Simulation summary

GdO$_{16}$WZr$_6$ in #97 | HSEsol | density 7.21 g/cm³ | energy above competing phases 57 meV/atom
CuMo$_2$O$_8$Rb in #147 | DFT-r2SCAN | density 4.06 g/cm³ | energy above competing phases 48 meV/atom | cohesive energy 5.03 eV/atom
CrFeO$_3$ in #155 | r²SCAN+U | density 5.20 g/cm³ | energy above competing phases 21 meV/atom [lab value: CrFeO3 (R-3c): density 5 g/cm³]
S$_8$V$_5$ in #10, spin-unpolarized | DFT-r2SCAN | density 4.03 g/cm³ | cohesive energy 4.65 eV/atom | states at Fermi level 0.522 per eV per atom [lab value: S8V5 (C2/m): density 3.9 g/cm³ (single crystal, F2/m setting, measured density)]
MoN$_{15}$Ta$_8$ in #12 | DFT-r2SCAN | density 9.53 g/cm³ | energy above competing phases 35 meV/atom | cohesive energy 7.03 eV/atom
Nd$_2$O$_{12}$W$_3$ in #15 | DFT-HSE06 | density 6.85 g/cm³ | energy above competing phases -23 meV/atom [lab value: density 7030 kg/m³]
FeMn$_2$Nb$_2$Si in #63 | DFT-r2SCAN | density 7.75 g/cm³ | energy above competing phases 6 meV/atom | cohesive energy 5.12 eV/atom | states at Fermi level 0.71 per eV per atom
CsSbSe$_2$ in #15 | DFT-r2SCAN | density 4.11 g/cm³ | energy above competing phases 15 meV/atom | cohesive energy 2.90 eV/atom [lab value: CsSbSe2 (P21/c): density 4.92 g/cm³ (direct density measurement)]
CaHfN$_3$Sc in #151 | DFT-r2SCAN | density 6.81 g/cm³ | energy above competing phases 66 meV/atom | cohesive energy 6.35 eV/atom
BrClF$_8$Rb$_2$ in #71 | DFT-r2SCAN | density 3.55 g/cm³ | energy above competing phases 22 meV/atom | cohesive energy 2.57 eV/atom
Au$_2$Cr$_3$Ir$_2$ in #139 | DFT-PBEsol | density 15.78 g/cm³ | energy above competing phases 98 meV/atom | states at Fermi level 0.89 per eV per atom
Ba2BiZnO6 in Fm-3m | DFT-r2SCAN | density 7.46 g/cm³ | energy above competing phases 68 meV/atom | cohesive energy 4.36 eV/atom | states at Fermi level 0.53 per eV per atom